Simulation summary

compound & space group & functional & result \\
\hline
YNi$_{2}$Al$_{5}$ & I4/mmm & r²SCAN & Y 4d partial density of states at the Fermi level per eV per Y atom 0.55; Ni 3d partial density of states at the Fermi level per eV per Ni atom 0.42; Al 3p partial density of states at the Fermi level per eV per Al atom 0.21 \\
Ce$_{3}$PuO$_{8}$ & Cmmm & r2SCAN shifted to the HSE06 gap & refractive index n$_{a}$ at 589 nm 2.51; n$_{b}$(589 nm) 2.53; RI at 589 nm (along c) 2.46 \\